crystal	symmetry	method	result
orthorhombic V3BO6	Pnma	r²SCAN+U	Bader partial charge averaged over V sites 1.95 e; Bader partial charge averaged over B sites 2.42 e; Bader partial charge averaged over O sites -1.38 e
orthorhombic La5In2Si2	Cmce	r2SCAN meta-GGA	electron occupation of the 5d subshell per lanthanum atom 2.1; EF-referenced center of mass of the occupied La 5d partial DOS -1.58 eV; electron occupation of the 4f subshell per lanthanum atom 0.1; EF-referenced center of mass of the occupied La 4f partial DOS -1.08 eV; electron occupation of the 5s subshell per indium atom 1.3; EF-referenced center of mass of the occupied In 5s partial DOS -5.18 eV
orthorhombic LiZnP3O9	P2_12_12_1	r2SCAN meta-GGA	E above hull 0.0 meV/atom; cohesive energy Ec 5.08 eV atom⁻¹; density 3.34 g/cm³
cubic YNiPdIn	F-43m	r2SCAN meta-GGA	ε2^inter(0.5 eV) 71; ε2^inter(0.75 eV) 63; ε2^inter(1 eV) 27; ε2^inter(1.25 eV) 14; ε2^inter(1.5 eV) 12; ε2^inter(2 eV) 13